Simulation summary

r2SCAN ΔSCF on r2SCAN+rVV10 geometries predicts that a Br atom (in Br3Ti; bonded to Ti, and to Ni of the surface; one of 2 alike) of reacted TiBr4 (split into Br3Ti (on Ni and Si) and Br (on Si)) on bare NiSi(010), in the setting Pnma, whose b is the shortest axis (coverage 0.89 per nm²) (remark: not checked against measurements; the thin slab distorts; the surface is metastable, as it has a lower form; other products may be lower) has a Br 3d5/2 binding energy shift relative to Br bonded to Ti in gas-phase TiBr4 (work function of the adsorbate-free surface added) of -2.38 eV, a Br 3d5/2 BE shift, initial-state part (adsorbate-free surface WF added, reference: Br bonded to Ti in gas-phase TiBr4) of -0.31 eV and a Br 3d5/2 BE shift due to final-state effects, referenced to Br bound to Ti in TiBr4 vapor (WF of the adsorbate-free surface added to the BE) of -2.07 eV.